We ran r2SCAN+U on Bi2FeGaO6 (space group P1) and found that its density is 7.95 g/cm³ and its energy above competing phases is 20 meV/atom. When trigonal Ir2LaO6 (space group P-31m) is calculated with r2SCAN, the bulk modulus is 151 GPa. We ran r2SCAN on tetragonal SnPt5Si (space group P4/mmm) and found that its density is 16.72 g/cm³, its energy above competing phases is -13 meV/atom, its cohesive energy is 5.76 eV/atom and its states at Fermi level is 0.14 per eV per atom. We ran r2SCAN on chalcopyrite BeSiAs2 (space group I-42d) (temperature: 1000, phases: crystal) and found that its volume of the crystal at 1000 K, by ab initio dynamics is 19.42 Å³ per atom.